compound	space group	case	functional	remark	isotropic ⁷³Ge hyperfine constant [MHz]	⁷³Ge dipolar hyperfine constant T (A∥ = a_iso + 2T) [MHz]
argutite (GeO2)	-	N_O, charge +2, spin 1/2, about C1 symmetry, nucleus: Ge with 5 O at 1.83 to 1.91 Å and 1 N at 2.04 Å, 2.04 Å from the atom with the most spin	PBEsol on HSE06 geometries	this charge is never the stable one; the isotropic part lacks core polarization	7.39	0.16
zinc-blende SiGe	F-43m	interstitial Cu, an ordered alloy, charge 0, spin 1/2, about Td symmetry, nucleus: Ge with 4 Si at 2.40 to 2.43 Å and 1 Cu at 2.80 Å, 2.8 Å from the atom with the most spin, mean of 6 alike	DD-PBE0 on HSE06 geometries	probably depends on the cell's size; the isotropic part lacks core polarization	-12.2	-0.04
alpha-quartz SiO2	P3221	Al on Si's site next to Ge on Si's site, charge 0, spin 1/2, about C1 symmetry, nucleus: Ge with 4 O at 1.71 to 1.80 Å, part of the defect, 1.8 Å from the atom with the most spin	DD-PBE0 on HSE06 geometries	HSE06, which gave the structure, may spread the hole too far; the isotropic part lacks core polarization	17.2	0.46
Ge	-	(V_Ge–V_Ge) defect complex, at the measured lattice, charge -2, spin 1, about C2h symmetry, nucleus: Ge with 3 Ge at 2.48 to 2.52 Å, with the most spin, mean of 4 alike	r²SCAN on HSE06 geometries	the ground state is unsure; probably depends on the cell's size; the isotropic part lacks core polarization	-56.0	-2.97
beta-Si3N4	-	(Ge_Si–V_N) defect complex, charge 0, spin 1/2, on the N site with 3 Si at a mean 1.73 Å, about Cs symmetry, nucleus: Ge with 3 N at 1.90 to 1.95 Å, part of the defect, 2.71 Å from the atom with the most spin	HSE06	the isotropic part lacks core polarization	81.8	-5.54
Si	-	(Ge_Si–V_Si) defect complex, charge +1, spin 1/2, about Cs symmetry, nucleus: Ge with 3 Si at 2.40 to 2.44 Å, part of the defect, 3.78 Å from the atom with the most spin	r²SCAN on HSE06 geometries	sensitive to the k-mesh; the isotropic part lacks core polarization	-34.0	-2.89
alpha-Al2O3	-	(Ge_Al–V_O) defect complex, charge 0, spin 1/2, about C1 symmetry, nucleus: Ge with 3 O at 1.95 to 2.20 Å, part of the defect and with the most spin	HSE06	the isotropic part lacks core polarization	-832	-5.28
aluminum nitride (AlN)	-	Ge_Al, charge 0, spin 1/2, about Cs symmetry, nucleus: Ge with 4 N at 1.97 to 2.00 Å, part of the defect and with the most spin	PBEsol on HSE06 geometries	this charge is never the stable one; the isotropic part lacks core polarization	-541	-4.77
zircon-type HfSiO4	-	Ge_Hf, charge -1, spin 1/2, about C2v symmetry, nucleus: Ge with 6 O at 2.07 to 2.20 Å, part of the defect and with the most spin	r²SCAN on HSE06 geometries	this charge is never the stable one; the isotropic part lacks core polarization	-1580	-4.09